First-principles data

Crystal	Space group	Theory	Result
Mn2TiS4	No. 74	r2SCAN	average on-site IFC (Mn) 99 N/m; average on-site IFC (Ti) 105 N/m; average on-site IFC (S) 115 N/m
Y4Ga2O9	No. 14	r2SCAN	average on-site IFC (Y) 220 N/m; average on-site IFC (Ga) 399 N/m; average on-site IFC (O) 202 N/m
G-phase Ti6Ni7Al16	-	r2SCAN	average on-site IFC (Ti) 134 N/m; average on-site IFC (Ni) 152 N/m; average on-site IFC (Al) 163 N/m
Zr6FeGa2	P-62m	r2SCAN	average on-site IFC (Zr) 110 N/m; average on-site IFC (Fe) 98 N/m; average on-site IFC (Ga) 99 N/m